Calculated properties

According to DD-r²SCAN, Co on Si's site in 3C-SiC (F-43m) (in its lowest form at each charge) (remark: not checked against measurements) has a relaxation volume (charge 0) of 1.4 Å³, a slope of the formation energy with tensile biaxial strain in the (001) plane (charge 0, minimum over orientations) of -39 meV/%, a slope of the formation energy with tensile biaxial strain in the (001) plane (charge 0, maximum over orientations) of -5 meV/%, a slope of the formation energy with tensile strain under uniaxial stress along [110] (charge 0, minimum over orientations) of -21 meV/% and a slope of the formation energy with tensile strain under uniaxial stress along [110] (charge 0, maximum over orientations) of -3 meV/%.
According to DD-r²SCAN, Ti on Hf's site next to interstitial H in monoclinic HfO2 (P21/c) (in its lowest form at each charge) (remark: not checked against measurements) has a relaxation volume (charge +1, Fermi level at the valence band top) of -3.7 Å³, a relaxation volume (charge +1, Fermi level at the conduction band bottom) of -2.4 Å³, a slope of the formation energy with tensile biaxial strain in the (001) plane (charge +1, Fermi level at the valence band top) of 91 meV/% and a slope of the formation energy with tensile strain under uniaxial stress along [100] (charge +1, Fermi level at the valence band top) of 48 meV/%.